Computed values

compound  space group  method  V/N [Å³/atom]
U4B3C5  Pmm2, No. 25  PBEsol  11.3
FrCrSe2  R-3m, No. 166  r2SCAN  27.3
TiVMo2N4  P2/m, No. 10  HSE06  9.3
Zr2Ni2GaSb  I-42d  SevenNet-l3i5 (machine-learned potential)  18.7
TaRh2Ga  P4/mmm, No. 123  PET-MAD-S 1.6 (machine-learned potential)  14.6
ScZrN2  R-3m, No. 166  r2SCAN  11.7
BaSbP2  C2/m, No. 12  r2SCAN  28.0
V6AlN  R-3, No. 148  r2SCAN  12.7
Nb3Rh2Cu2Al  Pmm2  PET-OMAD-S (machine-learned potential)  14.8
Na2TiTeO6  R-3, No. 148  r2SCAN  11.0
Mo2Rh12SnGe  I4/mmm, No. 139  vdW-DF3-opt1  14.2
Cd4OSe3  Pmn21, No. 31  SevenNet-l3i5+D3(BJ) (machine-learned potential)  25.0